Computed values

ordered Ta₂CSe₀.₅S₁.₅ in Pm, No. 6
functional: DFT (LDA)
remark: doubtful: it includes the strain energy of another functional's geometry
energy of mixing from Ta2CS2 and Ta2CSe2 in the R-3m structure: 0.012 meV/atom